First-principles data

Compound; Space group; Case; Theory; Remark; Result
wurtzite GaN; P63mc; Zn on Ga's site next to a vacancy of Ga, net spin 0 μB at charge 0 and 1 μB at charge -1, in a metastable form at charge -1; HISS; "the same atoms are lower as another defect; such values missed their lab check"; "lattice relaxation energy in charge state 0, starting from the relaxed structure of charge state -1 1.11 eV; Huang–Rhys factor in charge state 0, starting from the geometry of charge state -1 23; effective phonon energy at charge 0, 0/-1 configuration coordinate 44 meV; lattice relaxation energy in charge state -1, starting from the relaxed structure of charge state 0 1.09 eV; Huang–Rhys factor in charge state -1, starting from the geometry of charge state 0 25; effective phonon energy at charge -1, 0/-1 configuration coordinate 41 meV"
B-substituted In₂O₃ (Ia-3, 6.25% of the In sublattice, dopant concentration 1.9×10²¹ cm⁻³); -; periodic array of neutral dopants, site beside 6 O, at the undoped r2SCAN lattice, a competing form, moved to the site beside 6 O, site symmetry 3; r2SCAN; not checked against measurements; "energy relative to the favored configuration with site symmetry 1 0.26 eV; average bond length around B 2.210 Å; shortest B nearest-neighbor distance 1.410 Å; largest first-shell B–neighbor separation 3.010 Å; displacement of the B atom from its ideal lattice site 1.04 Å"
Ti3SiC2; P63/mmc; Sb on C's site; r2SCAN; not checked against measurements; defect formation energy of dissolved Sb, carbon chemical potential from diamond, Sb from its bulk 6.89 eV
AlN(0001), with three F for every four top Al atoms; -; "surface Al atom (bonded to 3 N, and to Cl of the adsorbate; 1.7 Å below the adsorbate-free surface's top heavy atom) beside intact adsorbed HCl, coverage 1.00 per nm²"; r²SCAN+rVV10; "the slab has an unscreened polarization field; at best metastable, as a reacted form is lower; a bond of the surface opens"; "distance from Al to its nearest bonded N neighbour 1.88 Å; longest Al–N bond length 1.89 Å; interatomic distance of the Al-Cl bond (substrate to adsorbate) 2.31 Å"
Ce-doped monoclinic ZrO₂ (P21/c) with 12.5% of cation sites substituted; -; -2% biaxial strain relative to the polar phase's (001) plane, lowest-energy orientation for this phase, one Zr₂₈Ce₄O₆₄ SQS cell; r2SCAN; "not checked against measurements; the monoclinic phase is strongly distorted"; relative energy with respect to the ferroelectric Pca2_1 film -17.5 meV per formula unit
ionization equilibrium [Pd(C₂H₃O₂)(H₂O)₃]⁺ ⇌ H⁺ + [Pd(C₂H₃O₂)(OH)(H₂O)₂] in aqueous media; -; ligand, in any protonation state: acetate; ωB97M-V/SMD//B3LYP-D4 with 12 explicit outer waters; "this method missed its lab check; the method's mean absolute error on like measurements is 1.6 log units"; "acid ionization constant (pK_a) at 25 °C 4.8; Δ_rG° at 25 °C 27.7 kJ mol⁻¹"
pristine RuAl(110); -; ordered monolayer of the alkyne C12H5F17 (R-C≡CH → RCC* + ½ H2, R = 1H,1H,2H,2H-perfluorodecyl); rev-vdW-DF2; "not checked against measurements; r2SCAN+rVV10's magnetism here may be an artefact; a small difference, which magnifies errors"; "differential reaction energy per molecule from 2.28 to 2.66 molecules/nm² (negative = favorable) -4.1 eV; differential reaction energy per molecule from 2.66 to 3.19 molecules/nm² (negative = favorable) -2.2 eV"
ScAl; Pm3̄m, no. 221; free-standing (110) slab, 0.24 nm thick,, 1 monolayer; RPBE on rescaled r²SCAN geometries; "this method missed its lab check on elements' work functions; the relaxation wasn't fully converged"; Φ 4.02 eV